Calculated properties

compound  case  method  remark  result
2×1-reconstructed clean Si(001)  reaction C2H4(g) → C2H4* (addition to dangling bonds; one C atom bonds to each site) at neighbouring atoms of two dimers in one row (bare Si and bare Si), slab model with a 2.36 nm² lateral cell  r²SCAN+rVV10  a state with two lone dangling bonds may have a lower, spin-polarized form  newly formed C-Si bond length in the product (shorter of two) 1.94 Å; product C–Si distance for the longer of the two bonds formed in the reaction 1.95 Å
α-cristobalite SiO2(101) with an F coverage of 4.9 nm⁻²  ligand transfer F* + Si(CH3)4 → CH3* + SiF(CH3)3, which hands CH3 to a top Si atom (originally bonded to 3 O and 1 F), periodic surface cell, 1.63 nm² in area  r²SCAN+rVV10  -  new C–Si bond length in the product 1.83 Å